| Crystal | Space group | Case | Method | Remark | Calculated band-gap energy [eV] | expt. |
|---|---|---|---|---|---|---|
| InSe | C2/m, #12 | +1.5% biaxial strain in (100), no Poisson relaxation | rVV10 | doubtful: it relaxed to a cell whose proportions differ from the given one's by over 8% | 0.65 | unstrained InSe (phase not stated): band gap 1.3 eV (300 K) |
| Rb2TlInO4 | P2/m | -2% biaxial strain in the (010) plane | WC | - | 1.21 | - |
| Zr2CN | P4mm, #99 | - | HSE06 | - | 0.00 | - |
| CaGeSeO6 | P312 | - | evGW0@PBEsol | - | 5.75 | - |
| TiAl3Co4 | Im-3m, #229 | - | PBEsol | - | 0.00 | - |
| ScZn2Sb | I4/mmm, #139 | in the ScAu2Sb lattice | PBEsol | - | 0.00 | - |
| TlInS | P3m1, #156 | - | HSE06 | - | 0.00 | - |
| ZnTe | P63mc | at 2 GPa | evGW0@r2SCAN | - | 2.76 | ZnTe (sphalerite, F-43m) at ambient pressure: band gap 2.2 eV |
| K4SiCN4 | C2/m, #12 | - | rMS-RPBEl | - | 1.30 | - |
| Rb2NaAuO | P4/mmm | - | HSE06 | - | 1.67 | - |
| InAlBAs3 | Pmn2_1, #31 | in the InAlBP3 lattice | HSE03 | - | 0.59 | - |
| Sc3Ni2Zn | P4/mmm, #123 | ε_biax = -1.2% in the (100) plane | BLYP | - | 0.00 | - |
| ordered Cd0.75Zn0.25Te | R3m, #160 | - | PBE0+SOC | - | 1.84 | - |
| Zn3Al2Se6 | R3, #146 | - | HSE06 | - | 2.84 | - |
| ZrInSi2 | P4/mmm, #123 | in the ZrInAl2 lattice | HSE06 | - | 0.00 | - |
| ordered CuGaSe1.5Te0.5 | C2, #5 | - | r2SCAN0 | - | 2.18 | - |
| Sr3BPO3 | P6_3/mmc, #194 | - | GW (G₀W₀@HSE06) | - | 3.70 | - |
| HgTl2ClF | I-4m2, #119 | - | GW (G₀W₀@r2SCAN) | - | 3.24 | - |
| ordered Ta0.25Nb1.75Mo | I4/mmm, #139 | - | HSE03 | - | 0.00 | - |
| CdSiP2 | I-42d | - | B3PW91 | - | 2.45 | band gap 2.21 eV (chalcopyrite) |
| NbCo2Ti | Fm-3m, #225 | - | PBEsol+DMFT | - | 0.00 | - |
| Bi2VSbO8 | I-4, #82 | - | DD-r2SCANH | - | 3.91 | - |
| CaMgAu2Al | I-4m2, #119 | - | HSEsol | - | 0.00 | - |
| SnGe3Si6 | R3m | - | r2SCAN0 | - | 1.37 | - |